Simulation summary

Calculations on hexagonal-diamond germanium(112̄0) surface (H-terminated 6.0 Å slab) with PW91 yield an electron affinity χ of 3.01 eV.

With DFT (r2SCAN), we obtain for monoclinic Na₂CoAlO₄ (C2/m, no. 12) a calculated band gap E_g of 2.13 eV.